Calculated properties

Within r²SCAN+rVV10, SrC6H (R3m, No. 160) is found to have a V/N of 10.6 Å3/atom.

Within r²SCAN+rVV10, AgC2O2 (C2/m, No. 12) is found to have a V/N of 12.1 Å3/atom.

Within a learned potential, on a structure that the potential relaxed and DFT didn't, Sn2Re6Se11 (R-3c, No. 167) is found to have a volume of the MLFF-optimized structure without DFT optimization of 21.72 Å3/atom, an E_f (MLIP energy and geometry, not DFT-relaxed) of -0.404 eV atom⁻¹ and a MLP-predicted formation energy with respect to competing phases for a structure relaxed by the MLP only, without DFT of 25 meV atom⁻¹.

CdZnGe2O6 (Pbca, No. 61) was studied in r2SCAN, where its V/N equals 12.1 Å3/atom.

Pa2CO2 (P-3m1, No. 164) was studied in r2SCAN, where its computed energy band gap equals 0.00 eV.

La2NBr (P63/mmc, No. 194) was studied in r2SCAN, where its formation energy per atom equals -1.67 eV atom⁻¹.

Within HSE06, PbS (lead monosulfide) (Cmcm, No. 63) is found to have a computed minimum direct band gap of 1.76 eV. Experimentally, PbS (rocksalt, Fm-3m) has a smallest direct gap of 0.41 eV (300 K, direct).

Within r2SCAN, YPtGe2 (Immm, No. 71) is found to have a computed energy band gap of 0.00 eV.

Within r2SCAN, La2Sc4Al5 (I4/mmm) is found to have a D_calc of 3.96 g/cc, an energy above the convex hull of competing phases of 46 meV atom⁻¹, an atomisation energy per atom of 4.21 eV atom⁻¹ and an electronic density of states at the Fermi level N(E_F) of 0.55 per eV per atom.

LuBi2O4Cl (P4/mmm, No. 123) was studied in r2SCAN, where its formation energy per atom equals -2.20 eV atom⁻¹.

K3Sn2O3Br (P-3m1, No. 164) was studied in HSE06, where its computed minimum direct band gap equals 3.18 eV.

RhAsS (Pmn21, No. 31) (temperature: 300) was studied in Boltzmann equation in r²SCAN, where its average lattice thermal conductivity at 300 K (r2SCAN) equals 36.7 W/mK.